DFT results

With RPBE, we obtain for a 6-atom Pt cluster on bare TiN(111), ending in Ti (lowest form found, unreacted with the surface) (remark: the same calculation in r2SCAN+rVV10 missed its lab check; a larger cell may hold a lower, longer shape; the slab's magnetism may be an artefact; a cluster came too near its periodic image) a binding energy per atom against isolated adatoms (positive if bound) of 0.02 eV, an energy to detach one atom as an isolated adatom of -0.35 eV, an energy per atom relative to the bulk metal of -1.36 eV, a binding energy per atom against free atoms (positive if bound) of 6.19 eV, an energy to split into adsorbed clusters of 4 and 2 atoms of -0.23 eV and an energy to split into adsorbed clusters of 3 and 3 atoms of -0.17 eV.